According to HSE06-D3(BJ)//r2SCAN+rVV10, the reaction O-H* + MoO2Br2 → O-MoO2Br* + HBr at a full inhibitor layer of (dimethylamino)trimethylsilane (bound by SiMe3(NMe2) + H* → SiC3H9* + C2H7N; 2.8 per nm²) on amorphous SiO$_{2}$ with 4.1×10¹⁴ OH/cm² (cell footprint 1.45 nm²) (remark: not checked against measurements; one patch of a glass that a learned potential made; the slab has a lower form) has a transition-state energy (relative to the separated reactants) of 0.77 eV, an activation barrier (from the adsorbed state) of 1.41 eV, a shift of the transition-state energy by the inhibitor (inhibited less uninhibited surface, each at its best site) of 0.83 eV, a reaction energy (from the separated reactants to the adsorbed products) of -0.01 eV and a reaction energy (from the separated reactants to the separated products) of 0.30 eV.
According to optB88-vdW//r2SCAN+rVV10, the reaction HfCp(NMe2)3 → C11H22HfN3* + H* (by C-H scission; HfCp(NMe2)3 = (cyclopentadienyl)tris(dimethylamido)hafnium) at a full inhibitor layer of hexafluoroacetylacetone (enol) (bound by Hhfac → C5HO2F6* + ½ H2; 2.5 per nm²), less one molecule per cell, on pristine Ru(0001) (cell footprint 1.57 nm²) (remark: not checked against measurements) has a transition-state energy (relative to the separated reactants) of -1.49 eV, an activation barrier (from the adsorbed state) of 0.80 eV and a shift of the transition-state energy by the inhibitor (inhibited less uninhibited surface, each at its best site) of 0.68 eV.